Within r²SCAN+rVV10 with HSE06 band edges, I4$_1$/amd TiO$_2$(112) with a P2$_1$/c La$_2$Si$_2$O$_7$(011) overlayer is found to have a VBO (La$_2$Si$_2$O$_7$ − TiO$_2$) of -0.0802 eV and a CBO (La$_2$Si$_2$O$_7$ − TiO$_2$) of 3.28 eV.
R-3m GeSb$_2$Te$_4$(0001) with a R-3c Ga$_2$O$_3$(0001) overlayer was studied in r²SCAN+rVV10 with HSE06 band edges, where its VBO (Ga$_2$O$_3$ − GeSb$_2$Te$_4$) equals -2.23 eV and its CBO (Ga$_2$O$_3$ − GeSb$_2$Te$_4$) equals 2.18 eV.
R-3m CdCl2(0001) on R-3m MgCN2(01-12) was studied in r²SCAN+rVV10 with HSE06 band edges, where its VBO (CdCl$_2$ − MgCN$_2$) equals -3.01 eV and its CBO (CdCl$_2$ − MgCN$_2$) equals -3.18 eV.
Within r²SCAN+rVV10 with HSE06 band edges, I-42d CuInSe$_2$(110) with a Fm-3m CaSe(100) overlayer, lattice match 2 is found to have a VBO (CaSe − CuInSe$_2$) of -0.902 eV and a CBO (CaSe − CuInSe$_2$) of 1.20 eV.
Fm-3m NaCl(100) with a Fm-3m RbF(100) overlayer, lattice match 2 was studied in r²SCAN+rVV10 with HSE06 band edges, where its VBO (RbF − NaCl) equals -0.711 eV and its CBO (RbF − NaCl) equals 0.346 eV.
Within r²SCAN+rVV10 with HSE06 band edges, R-3m NaTmS2(0001) on Fm-3m CeO2(111) (remark: 4f levels left out) is found to have a VBO (NaTmS$_2$ − CeO$_2$) of 2.28 eV and a CBO (NaTmS$_2$ − CeO$_2$) of 1.97 eV.
P6$_3$/mmc SrIn$_2$P$_2$(0001) with a Fm-3m HfO$_2$(111) overlayer was studied in r²SCAN+rVV10 with HSE06 band edges, where its VBO (HfO$_2$ − SrIn$_2$P$_2$) equals -3.36 eV and its CBO (HfO$_2$ − SrIn$_2$P$_2$) equals 1.07 eV.
Within r²SCAN+rVV10 with HSE06 band edges, Fd-3m Si(110) with a Fd-3m Bi$_2$Sn$_2$O$_7$(110) overlayer is found to have a VBO (Bi$_2$Sn$_2$O$_7$ − Si) of -2.59 eV and a CBO (Bi$_2$Sn$_2$O$_7$ − Si) of -0.191 eV.
P4$_2$/mnm MnO$_2$(100) with a R3m ZrCl$_2$(0001) overlayer was studied in r²SCAN+rVV10 with HSE06 band edges, where its VBO (ZrCl$_2$ − MnO$_2$) equals 1.47 eV and its CBO (ZrCl$_2$ − MnO$_2$) equals 1.06 eV.
Within r²SCAN+rVV10 with HSE06 band edges, R-3m CuInO$_2$(01-12) with a P3$_1$21 BaZnO$_2$(10-10) overlayer is found to have a VBO (BaZnO$_2$ − CuInO$_2$) of -1.50 eV and a CBO (BaZnO$_2$ − CuInO$_2$) of 0.795 eV.
Within r²SCAN+rVV10 with HSE06 band edges, P41212 SiO2(001) on Fm-3m MgSe(100) is found to have a VBO (SiO$_2$ − MgSe) of -3.04 eV and a CBO (SiO$_2$ − MgSe) of 1.97 eV.
F-43m BAs(100) with a P2$_1$3 RuSi(100) overlayer, lattice match 2 was studied in r²SCAN+rVV10 with HSE06 band edges, where its VBO (RuSi − BAs) equals -0.0873 eV and its CBO (RuSi − BAs) equals -1.15 eV.
I-42d CuInS$_2$(110) with a F-43m ScPtSb(110) overlayer was studied in r²SCAN+rVV10 with HSE06 band edges, where its VBO (ScPtSb − CuInS$_2$) equals 0.987 eV and its CBO (ScPtSb − CuInS$_2$) equals 0.576 eV.
Within r²SCAN+rVV10 with HSE06 band edges, Fd-3m Ge(100) with a Fdd2 PtF$_4$(100) overlayer is found to have a VBO (PtF$_4$ − Ge) of -1.92 eV and a CBO (PtF$_4$ − Ge) of 0.715 eV.
Within r²SCAN+rVV10 with HSE06 band edges, Pmc2$_1$ AlGaN$_2$(100) [wurtzite (11-20)] with a F-43m AlAs(110) overlayer is found to have a VBO (AlAs − AlGaN$_2$) of 1.54 eV and a CBO (AlAs − AlGaN$_2$) of -0.868 eV.
F-43m ZnSe(110) with a R3c BiFeO$_3$(11-20) overlayer was studied in r²SCAN+rVV10 with HSE06 band edges, where its VBO (BiFeO$_3$ − ZnSe) equals -1.28 eV and its CBO (BiFeO$_3$ − ZnSe) equals -0.240 eV.
Within r²SCAN+rVV10 with HSE06 band edges, R-3m Bi$_2$GeTe$_4$(0001) with a C2/c Bi$_2$Ti$_4$O$_{11}$(100) overlayer is found to have a VBO (Bi$_2$Ti$_4$O$_{11}$ − Bi$_2$GeTe$_4$) of -1.68 eV and a CBO (Bi$_2$Ti$_4$O$_{11}$ − Bi$_2$GeTe$_4$) of 1.53 eV.
Fm-3m NiO(100) with a Pa-3 RuS$_2$(100) overlayer was studied in r²SCAN+rVV10 with HSE06 band edges, where its VBO (RuS$_2$ − NiO) equals -0.135 eV and its CBO (RuS$_2$ − NiO) equals -3.01 eV.
Within r²SCAN+rVV10 with HSE06 band edges, P2$_1$3 ZrOS(100) with a Pm-3m SrTiO$_3$(100) overlayer, lattice match 2 is found to have a VBO (SrTiO$_3$ − ZrOS) of -1.84 eV and a CBO (SrTiO$_3$ − ZrOS) of -1.98 eV.
R-3c Al$_2$O$_3$(0001) with a P4/nmm PrOI(001) overlayer was studied in r²SCAN+rVV10 with HSE06 band edges (remark: 4f levels left out), where its VBO (PrOI − Al$_2$O$_3$) equals 0.0687 eV and its CBO (PrOI − Al$_2$O$_3$) equals -3.81 eV.
Within r²SCAN+rVV10 with HSE06 band edges, Fm-3m CaS(100) with a P4/nmm PrSF(001) overlayer (remark: 4f levels left out) is found to have a VBO (PrSF − CaS) of 0.00530 eV and a CBO (PrSF − CaS) of -1.31 eV.
Within r²SCAN+rVV10 with HSE06 band edges, R-3m Ge$_4$As$_2$Te$_7$(0001) with a R-3m CsICl$_2$(11-20) overlayer is found to have a VBO (CsICl$_2$ − Ge$_4$As$_2$Te$_7$) of -2.11 eV and a CBO (CsICl$_2$ − Ge$_4$As$_2$Te$_7$) of 0.931 eV.
P2$_1$/m HfS$_3$(001) with a P4/nmm ThOS(001) overlayer was studied in r²SCAN+rVV10 with HSE06 band edges, where its VBO (ThOS − HfS$_3$) equals -0.0766 eV and its CBO (ThOS − HfS$_3$) equals -0.167 eV.
Within r²SCAN+rVV10 with HSE06 band edges, I4mm BaSrTi$_2$O$_6$(110) [perovskite (100)] with a P4/nmm LaSF(001) overlayer is found to have a VBO (LaSF − BaSrTi$_2$O$_6$) of -0.0585 eV and a CBO (LaSF − BaSrTi$_2$O$_6$) of -1.01 eV.